Calculated properties

Crystal	System	Theory	Result
adsorbed CH3OH on Ru(0001) with preadsorbed O at 11.8 atoms/nm²	supercell area of 1.02 nm²	rev-vdW-DF2	net Bader charge on the adsorbate 0.12 e; work function change on adsorption -0.95 eV; highest harmonic wavenumber of the adsorbate 3525 cm-1
Mo(321) with adsorbed CHCCC	-	rev-vdW-DF2	net Bader charge on the adsorbate -2.39 e; work function change on adsorption (one adsorbate per 1.11 nm²) -0.02 eV; highest harmonic wavenumber of the adsorbate 2965 cm-1